formula	system	method	remark	result
Pca2_1 Hf0.5Zr0.5O2 (101) slab in vacuum (8 cation layers)	polar axis c, Hf and Zr in alternate planes, with 4 H2O taken up on each face and 1 × (H⁺ taken off on the positive face and H⁺ added on the negative face) per 37 Å² cell	r2SCAN+rVV10	not checked against measurements	average bond distance in metal layer 7 counting from the positively polarised surface 2.139 angstrom; average bond distance in metal layer 8 counting from the positively polarised surface 2.137 angstrom
a free-standing (011) film of 8 cation layers cut from polar orthorhombic (Pca21) ZrO2	polar axis c, with 1 × (O replaced by NH) on each face per 38 Å² cell, faces named by its polarization as cut	r2SCAN+rVV10	not checked against measurements; the film left that phase as it relaxed, and what it became depends on the search	average bond distance in metal layer 7 counting from the positively polarised surface 2.152 angstrom; average bond distance in metal layer 8 counting from the positively polarised surface 2.128 angstrom
m-HfO2 (100) slab in vacuum (P21/c, 7 cation layers)	bare	r2SCAN+rVV10	not checked against measurements	average bond length in cation layer 7 from the surface with the higher vacuum level 2.043 angstrom